an O vacancy near the interface of amorphous HfO2 on amorphous In2O3, 4.2 Å into the amorphous In2O3 from interface 2, at a site bonded to 4 In by TASK (remark: one site in one model; shallow levels aren't counted; the defect moves or rebonds away from this site; a lower structure may be missing) => stable charge across the gap of amorphous In2O3 2 e